Simulation summary

LAK on r2SCAN geometries gives an O atom (bonded to 3 Ga at 1.86 to 1.90 Å) (the 3rd highest in coupling of 4 such) in a-Ga2O3 (defect-free, melt-quenched sample 7) (remark: such values missed their lab check; a learned potential made the glass) an oxygen-17 quadrupolar coupling C_Q of 5.69 MHz.
LAK on r2SCAN geometries gives an O atom (bonded to 1 In and 2 Ga; 3.44 Å from the defect) at an O vacancy (charge +2; the missing O was bonded to 1 In and 2 Ga; nearest metals Ga at 2.3 Å, Ga at 2.4 Å, In at 2.6 Å, Zn at 2.8 Å and Ga at 3.1 Å) in amorphous In-Ga-Zn oxide (In:Ga:Zn = 2:3:1) (remark: such values missed their lab check; a learned potential made the glass; includes a lasting rearrangement of the glass) an oxygen-17 quadrupolar coupling C_Q of 5.30 MHz.
HSE06 on r2SCAN geometries predicts that an O atom (bonded to 2 In and 2 Zn; 2.85 Å from the defect) at interstitial H (charge +1; as a hydroxyl; nearest metals Ga at 2.4 Å, In at 2.6 Å, Zn at 2.7 Å, Ga at 2.9 Å and Zn at 3.4 Å) in low-density amorphous structure of InGaZnO4 at 5.24 grams per cubic centimetre (remark: such values missed their lab check; a learned potential made the glass) has an oxygen-17 quadrupolar coupling C_Q of -1.99 MHz.
LAK on r2SCAN geometries gives an O atom (bonded to 3 In and 1 Ga; 3.74 Å from the defect) at interstitial H (charge -1; as H on metal; nearest metals Ga at 1.6 Å, Ga at 2.9 Å, In at 2.9 Å, In at 3.0 Å and Ga at 3.2 Å) in amorphous indium gallium oxide with an atomic In:Ga ratio of 3:1 (remark: such values missed their lab check; a learned potential made the glass; usually not the lowest form at this charge; the sign means little, as η is near 1) an oxygen-17 quadrupolar coupling C_Q of 1.62 MHz.